{"formula": "Ti3Ir2CuGaAl2", "sg": "Amm2", "case": "neutral Ga-on-Ir antisite, 27-atom cell", "xc": "MS-PBEl", "density of electronic states g(E) within roughly 0.4 eV on either side of the Fermi level [states/eV per atom]": 0.540}
{"formula": "PdNb3Ti4", "sg": "Pmmm, No. 47", "xc": "BEEF-vdW", "density of electronic states g(E) within roughly 0.4 eV on either side of the Fermi level [states/eV per atom]": 1.473}
{"formula": "Ir4La3P4", "sg": "Immm, No. 71", "case": "Au on the Ir site (AuIr) (4-fold site), 1 in every 12 substituted", "xc": "SCAN+rVV10", "density of electronic states g(E) within roughly 0.4 eV on either side of the Fermi level [states/eV per atom]": 0.386}
{"formula": "D0c AlPt3", "case": "vanadium on the Al site, 1 in every 8 substituted", "xc": "r2SCAN+SOC", "density of electronic states g(E) within roughly 0.4 eV on either side of the Fermi level [states/eV per atom]": 0.510}
{"formula": "Al12AgCuPt2Ru2", "sg": "I4mm, No. 107", "xc": "r²SCAN", "density of electronic states g(E) within roughly 0.4 eV on either side of the Fermi level [states/eV per atom]": 0.324}
{"formula": "GaFe15Ge4", "sg": "P4/mmm, No. 123", "case": "Si on the Ge site (SiGe) (site 2 of 2), dopant: Si, 25%", "xc": "r²SCAN", "density of electronic states g(E) within roughly 0.4 eV on either side of the Fermi level [states/eV per atom]": 0.471, "spin polarization P close to the Fermi level [%]": -4.32, "total magnetization of the cell [μB]": 38.1, "largest on-site spin moment [μB]": 2.734}
{"formula": "ordered Y4Ge2.5Sn0.5", "sg": "I-4, No. 82", "case": "As on the Ge site (AsGe) (site 1 of 2), 1 in every 10 substituted", "xc": "vdW-DF2", "density of electronic states g(E) within roughly 0.4 eV on either side of the Fermi level [states/eV per atom]": 0.614}
{"formula": "CuNb2Ti", "sg": "P4mm, No. 99", "xc": "OFR2", "density of electronic states g(E) within roughly 0.4 eV on either side of the Fermi level [states/eV per atom]": 1.042}
{"formula": "W3Ta2", "sg": "R-3m, No. 166", "xc": "GGA-PBEsol", "density of electronic states g(E) within roughly 0.4 eV on either side of the Fermi level [states/eV per atom]": 0.470}
{"formula": "Bi2CoTi4", "sg": "I4/mcm, No. 140", "xc": "HSEsol", "density of electronic states g(E) within roughly 0.4 eV on either side of the Fermi level [states/eV per atom]": 0.524}
{"formula": "MgYbGa4", "sg": "P-6m2", "case": "Ca substituting for Yb, 1 in 6", "xc": "r2SCAN+SOC", "remark": "doubtful", "density of electronic states g(E) within roughly 0.4 eV on either side of the Fermi level [states/eV per atom]": 1.183}
{"formula": "Sr4Sb3", "sg": "I-43d, No. 220", "case": "neutral Sb antisite on the Sr site (SbSr), 28-atom supercell", "xc": "PBEsol+D3(BJ)", "density of electronic states g(E) within roughly 0.4 eV on either side of the Fermi level [states/eV per atom]": 0.607}
{"formula": "Bi3Sc8AsTe4", "sg": "R-3m, No. 166", "case": "I on the Te site (ITe) (site 1 of 2), 1 in every 8 substituted", "xc": "GGA-PBEsol", "density of electronic states g(E) within roughly 0.4 eV on either side of the Fermi level [states/eV per atom]": 0.524}
{"formula": "Sc3YSb3Te", "sg": "Amm2, No. 38", "xc": "GGA-PBEsol", "density of electronic states g(E) within roughly 0.4 eV on either side of the Fermi level [states/eV per atom]": 0.338, "alloy formation enthalpy from the Cmmm parent compounds Sc4Sb3Te and Y4Sb3Te [meV per atom]": 11.00}
{"formula": "La2Pt4Ga3Al", "sg": "P-4m2", "case": "neutral Pt-on-La antisite, 30-atom cell", "xc": "r²SCAN", "density of electronic states g(E) within roughly 0.4 eV on either side of the Fermi level [states/eV per atom]": 0.570}
{"formula": "Al4Ga2CdLa", "sg": "P4/mmm, No. 123", "xc": "GGA-PBEsol", "density of electronic states g(E) within roughly 0.4 eV on either side of the Fermi level [states/eV per atom]": 0.370, "GH [GPa]": 36.89, "E_Hill [GPa]": 94.51, "single-crystal elastic constant C11 [GPa]": 101.8, "single-crystal elastic constant C12 [GPa]": 50.81, "single-crystal elastic constant C13 [GPa]": 53.10}
{"formula": "hcp barium metal", "case": "neutral vacancy (VBa), 36-atom supercell", "xc": "r²SCAN", "density of electronic states g(E) within roughly 0.4 eV on either side of the Fermi level [states/eV per atom]": 1.768}
{"formula": "Zn2Au3Pd7", "sg": "Fmmm, No. 69", "case": "Hg on the Zn site (HgZn), 1 in every 6 substituted", "xc": "LDA", "density of electronic states g(E) within roughly 0.4 eV on either side of the Fermi level [states/eV per atom]": 0.741}
{"formula": "PdAg5Sn2", "sg": "P3m1", "case": "Li substituting for Ag (site 3 of 5), 5% Li", "xc": "r2SCAN-L", "remark": "doubtful: differences from other cells or methods may come from unequal k-meshes, smearings or other settings", "density of electronic states g(E) within roughly 0.4 eV on either side of the Fermi level [states/eV per atom]": 0.339}
{"formula": "GaCu2AgS4", "sg": "Pmn21, No. 31", "xc": "r²SCAN", "density of electronic states g(E) within roughly 0.4 eV on either side of the Fermi level [states/eV per atom]": 0.648}
{"formula": "Nb4Mo3WB4", "sg": "Cm", "xc": "TM", "density of electronic states g(E) within roughly 0.4 eV on either side of the Fermi level [states/eV per atom]": 0.356}
{"formula": "TiNbZrGe2", "sg": "Cmmm, No. 65", "xc": "MS1", "density of electronic states g(E) within roughly 0.4 eV on either side of the Fermi level [states/eV per atom]": 0.613}
{"formula": "ZnRh2Ta", "sg": "I4/mmm, No. 139", "xc": "BEEF-vdW", "density of electronic states g(E) within roughly 0.4 eV on either side of the Fermi level [states/eV per atom]": 0.345}
{"formula": "Sn2CdPb3Te6", "sg": "Pm, No. 6", "xc": "r²SCAN", "density of electronic states g(E) within roughly 0.4 eV on either side of the Fermi level [states/eV per atom]": 0.073}